DFT results

r²SCAN + SOC run on NiNbAs (Pnma, no. 62) (remark: The undoped crystal's own electrons and holes change the coefficient by 10 μV/K or more up to 10²¹ per cm³ at 300 K, up to 10²¹ at 600 K and up to 10²¹ at 900 K, and the second set's often at heavier doping and lower temperature too. Those values, of which some even have their sign reversed, hang on the overlap, and on giving electrons and holes the same relaxation time. r2SCAN can close a real gap. HSE06 gives these bands no gap) finished: σaa/τ at zero doping and T = 300 K = 78 ×10¹⁸ per Ω m s, σaa/τ at zero doping and T = 600 K = 96 ×10¹⁸ per Ω m s, σaa/τ at zero doping and T = 900 K = 120 ×10¹⁸ per Ω m s, σbb/τ at zero doping and T = 300 K = 70 ×10¹⁸ per Ω m s, σbb/τ at zero doping and T = 600 K = 84 ×10¹⁸ per Ω m s, σbb/τ at zero doping and T = 900 K = 99 ×10¹⁸ per Ω m s